Calculated properties

Calculations on Pd4In3Ga4 in Immm, no. 71 with DFT-r2SCAN yield a colour parameter L* of 83, a CIE 1976 a* coordinate of 2, a CIELAB b* (+ yellow, − blue) of 1 and a metric chroma C*ab of 2.
Calculations on CaPd2 in P63/mmc, no. 194 with DFT-r2SCAN yield a colour parameter L* of 77, a CIE 1976 a* coordinate of 1, a CIELAB b* (+ yellow, − blue) of -1 and a metric chroma C*ab of 1.
Calculations on Fe6CoIr in P4/mmm with DFT-r2SCAN yield a colour parameter L* of 80, a CIE 1976 a* coordinate of -1, a CIELAB b* (+ yellow, − blue) of 5 and a metric chroma C*ab of 6.
With DFT-r2SCAN, we obtain for Hf2AgZn in P4mm, no. 99 a colour parameter L* of 79, a CIE 1976 a* coordinate of -1, a CIELAB b* (+ yellow, − blue) of -3 and a metric chroma C*ab of 3.
Calculations on NiCu3 in Pmmn, no. 59 with DFT-r2SCAN yield a colour parameter L* of 83, a CIE 1976 a* coordinate of 0.00, a CIELAB b* (+ yellow, − blue) of 3 and a metric chroma C*ab of 3.
Calculations on Zr2PtIn in P4/mmm, no. 123 with DFT-r2SCAN yield a colour parameter L* of 74, a CIE 1976 a* coordinate of 0.00, a CIELAB b* (+ yellow, − blue) of 1 and a metric chroma C*ab of 1.
Calculations on NiPt3 in C2/m, no. 12 with DFT-r2SCAN yield a colour parameter L* of 88, a CIE 1976 a* coordinate of 0.00, a CIELAB b* (+ yellow, − blue) of 3 and a metric chroma C*ab of 3.
With DFT-r2SCAN, we obtain for TiPd6Pt in P4/mmm, no. 123 a colour parameter L* of 86, a CIE 1976 a* coordinate of 0.00, a CIELAB b* (+ yellow, − blue) of 2 and a metric chroma C*ab of 2.
With DFT-r2SCAN, we obtain for Pd5CuGa6 in Cmmm, no. 65 a colour parameter L* of 81, a CIE 1976 a* coordinate of -1, a CIELAB b* (+ yellow, − blue) of 8 and a metric chroma C*ab of 8.
With DFT-r2SCAN, we obtain for Ba6O5F in C2/m, no. 12 a colour parameter L* of 20, a CIE 1976 a* coordinate of -4, a CIELAB b* (+ yellow, − blue) of -17 and a metric chroma C*ab of 17.
With DFT-r2SCAN, we obtain for SrMgSi2 in Pnma, no. 62 a colour parameter L* of 71, a CIE 1976 a* coordinate of 1, a CIELAB b* (+ yellow, − blue) of -4 and a metric chroma C*ab of 4.
With DFT-r2SCAN, we obtain for BaPt2GaSn in P4/nmm, no. 129 a colour parameter L* of 80, a CIE 1976 a* coordinate of -1, a CIELAB b* (+ yellow, − blue) of 13 and a metric chroma C*ab of 13.
With DFT-r2SCAN, we obtain for Mo2Co3Si Laves phase a colour parameter L* of 82, a CIE 1976 a* coordinate of -1, a CIELAB b* (+ yellow, − blue) of 1 and a metric chroma C*ab of 1.
With DFT-r2SCAN, we obtain for Heusler Co2TiGa a colour parameter L* of 76, a CIE 1976 a* coordinate of 0.00, a CIELAB b* (+ yellow, − blue) of -3 and a metric chroma C*ab of 3.
With DFT-r2SCAN, we obtain for ordered Zr0.25Ti0.75Sb0.5P0.5 in P3m1, no. 156 a colour parameter L* of 73, a CIE 1976 a* coordinate of 3, a CIELAB b* (+ yellow, − blue) of -2 and a metric chroma C*ab of 3.
With DFT-r2SCAN, we obtain for Y2Cu2Zn15 in R-3m, no. 166 a colour parameter L* of 78, a CIE 1976 a* coordinate of 4, a CIELAB b* (+ yellow, − blue) of -7 and a metric chroma C*ab of 8.